Simulation summary

With hybrid DFT (HSE06), we obtain for CsLiGa2S2Cl4 [P1] a calculated minimum direct energy gap of 4.84 eV, a calculated SOC-corrected band gap of 4.74 eV, a calculated density of 2.85 g/cc and a ΔE vs. competing phases of 25 meV/atom.
With HSE06+D3, we obtain for Ag2MgTe2 [R-3m] a calculated minimum direct energy gap of 1.37 eV, a calculated density of 6.90 g/cc and a ΔE vs. competing phases of 23 meV/atom.
With hybrid DFT (HSE06), we obtain for (NO)(PF6) [P1] a calculated minimum direct energy gap of 4.94 eV.
Calculations on Be2TeSe [P-4m2] with HSEsol yield a calculated minimum direct energy gap of 2.47 eV, a calculated density of 4.84 g/cc and a ΔE vs. competing phases of 40 meV/atom.
Calculations on BiB3O6 [Pna21] with hybrid DFT (HSE06) yield a calculated minimum direct energy gap of 5.10 eV.
Calculations on Pb2Re2O9 [I-4] with hybrid DFT (HSE06) yield a calculated minimum direct energy gap of 3.78 eV and a calculated SOC-corrected band gap of 3.58 eV.
With hybrid DFT (HSE06), we obtain for Ga2Se5 [C2] a calculated minimum direct energy gap of 2.43 eV and a calculated SOC-corrected band gap of 2.09 eV.
With hybrid DFT (HSE06), we obtain for AuInSiTe4 [C2] a calculated minimum direct energy gap of 1.16 eV.